{"formula": "Σ51 (117)[1-10] symmetric tilt grain boundary in diamond-cubic Ge", "xc": "DFT (r2SCAN)", "remark": "may depend on the cell's size", "distance from the center of the largest interstitial hole to the nearest nucleus [angstrom]": 3.12}
{"formula": "MoCl4 adsorbed on Si-terminated tetragonal MoSi2(112)", "xc": "RPBE//rev-vdW-DF2", "remark": "the same calculation in rev-vdW-DF2 missed its lab check", "energy of adsorption (negative = exothermic) [eV]": -1.16, "formation energy E_f with respect to solid molybdenum and gaseous HCl and H₂ [eV]": -1.85}
{"formula": "Al on N's site in free-standing monolayer h-BN", "xc": "rev-vdW-DF2", "remark": "the same atoms are lower as another defect; depends on the cell's size; not checked against measurements", "formation energy when neutral (from fcc Al and N2 gas) [eV]": 8.70}
{"formula": "single gas-phase pair of neutral Ti and Zr atoms", "case": "lowest electronic state found, spin-unrestricted", "xc": "scalar-relativistic MP2", "remark": "unlike r2SCAN's", "twice the total spin projection (2S_z) at 0.45 Å": 0.00, "twice the total spin projection (2S_z) at 1.2 Å": 2, "twice the total spin projection (2S_z) at 1.3 Å": 2, "twice the total spin projection (2S_z) at 1.4 Å": 2}
{"formula": "zincite (zinc(II) oxide)", "case": "N(O)–Vac(Zn), charge 0, spin 1/2, about C1 symmetry, nucleus: Zn with 3 O at 1.96 to 2.02 Å and 1 N at 1.99 Å, 1.99 Å from the atom with the most spin", "xc": "PBEsol on HSE06 geometries", "remark": "this charge is never the stable one; the sign means little, as η is near 1", "⁶⁷Zn quadrupolar coupling constant C_Q [MHz]": -16.1}
{"formula": "SiHCl₃ on Si(111) terminated by one CH₃ group per surface Si atom", "case": "coverage 0.87 per nm², intact", "xc": "r2SCAN+rVV10", "remark": "not checked against measurements", "adsorption energy, defined as E(adsorbate/surface) − E(surface) − E(free adsorbate) [eV]": -0.31}
{"formula": "amorphous HfSiO4", "case": "reaction Hf-O + HCl → Hf-Cl + H-O of one molecule with one Hf-O bond, at one 2 Å bond picked for a low transition state, with the attacked Hf bonded to 6 O, and the leaving O to 1 Si and 1 Hf at an angle of 164° to the bond", "xc": "r2SCAN+rVV10", "remark": "a learned potential made the glass", "calculated band gap E_g at Γ of the pristine host (no molecule present) [eV]": 4.79}
{"formula": "cubic LaRu₄Sb₁₂", "sg": "Im3̄", "case": "r2SCAN structure", "xc": "r2SCAN+SOC", "ballistic conductance per unit area across the (001) plane [×10¹⁵ S/m²]": 0.189, "ballistic conductance per unit area across the (110) plane [×10¹⁵ S/m²]": 0.194, "ballistic conductance per unit area across the (111) plane [×10¹⁵ S/m²]": 0.195}
{"formula": "SiO₂(101) surface in the α-cristobalite phase with a silanol number of 4.9 OH/nm² (single silanols)", "case": "etch step (*O)Si(CH3)3 + HCl(g) → *OH + SiCl(CH3)3(g) (HCl breaking the last Si-O back bond), 1.63 nm² cell", "xc": "transition-state theory on HSE06-D3(BJ)//r2SCAN+rVV10 with a CCSD(T) cluster correction", "remark": "r2SCAN+rVV10 missed its lab check on barriers", "log10(r/s⁻¹) for barrier crossing per vacant site from the gas at 1 Torr and 25 °C": -18.7, "log10(r/s⁻¹) for barrier crossing per vacant site from the gas at 1 Torr and 250 °C": -9.8, "log10(r/s⁻¹) for barrier crossing per vacant site from the gas at 1 Torr and 600 °C": -5.0, "log10 of the rate constant in s⁻¹ for reaction from the adsorbed state at 25 °C": -10.1}
{"formula": "Mo", "sg": "Im-3m", "case": "free-standing 1.12 nm thick (110) film, 5 atomic layers, with 7.1 Cl atoms/nm² adsorbed in an ordered layer on the top face, 300 K, current along [1-1-1]", "xc": "DFT (r2SCAN)", "remark": "not checked against measurements; the adsorbed atoms are so close that they probably repel and overlap", "ballistic conductance per unit width G/W [G₀/nm]": 13.7, "Sharvin conductance per unit cross section G_Sh/A [×10¹⁵ S/m²]": 0.954, "ballistic conductance per unit area normalised by its bulk value": 0.793, "conductivity relative to bulk at the same constant relaxation time": 0.555, "ballistic conductance relative to the clean film along the same crystal direction": 0.719}
{"formula": "InGaZnO4", "sg": "P2/m", "case": "N on O's site next to Zn on Ga's site, Ga and Zn ordered in rows, charge +3, C1 symmetry, local vibrational mode: the 2nd highest of 3, an asymmetric O-N-O stretch", "xc": "DFT (r2SCAN)", "remark": "its lab check passed, but had no case like this", "harmonic vibrational wavenumber [cm-1]": 915, "harmonic LVM frequency (defect nitrogen as ¹⁵N instead of ¹⁴N) [cm-1]": 896}
{"formula": "the product complex of the gas-phase ligand exchange MoCl4 + SiH2I2 → MoCl3I + SiH2ClI", "case": "triplet", "xc": "ωB97M-V//ωB97X-D3(BJ)", "remark": "not checked against measurements", "relative enthalpy at 298 K (vs. separated reactants) [kJ mol⁻¹]": -31.9}
{"formula": "conversion of adsorbed N₂H₄ and adsorbed iodine into adsorbed NH₂NH and adsorbed HI on N/Ti-terminated TiN(100)", "xc": "r2SCAN+rVV10//rev-vdW-DF2", "remark": "not checked against measurements", "energy change of the surface reaction, each species adsorbed on its own [eV]": 1.78}
{"formula": "Si₃Ge:In (P-4m2, [In] = 7.5×10²⁰ cm⁻³, 6.25% of Ge sites)", "case": "ordered alloy, periodic array of neutral dopants, at the undoped r2SCAN lattice, no spin-orbit coupling", "xc": "HSE06 on r2SCAN geometries", "remark": "this method missed its lab check", "optical mass m_opt of the pristine host in the rigid-band approximation (RBA) at equivalent hole doping [m_e]": 0.348, "bare plasma energy for the same number of holes in the rigid bands of the undoped host [eV]": 1.73}
{"formula": "3C-carborundum", "sg": "F4̄3m", "case": "Hf(C) center, neutral, Hf relaxed off the site, like an interstitial beside a vacancy", "xc": "DFT (PBEsol)", "remark": "from a small supercell, whose images affect the defect strongly", "on-site force constant of Hf along the softest direction [eV/Å²]": 12.6, "on-site force constant of Hf along the intermediate principal axis [eV/Å²]": 33.1, "Hf self-force constant along the stiffest principal axis [eV/Å²]": 33.1}
{"formula": "Cl on O's site in a stack of orthorhombic Hf0.5Zr0.5O2 between W(001) electrodes", "case": "2.3 Å from the electrode's outer plane at interface 1, at a site bonded to 2 Hf + 1 W, 7.5×10¹³ per cm²", "xc": "hybrid DFT (HSE06)", "remark": "one site in one model; includes a wider rearrangement of the stack; only its sign was checked against measurements", "ΔΦ_e, positive for increasing effective work function [eV]": 0.19}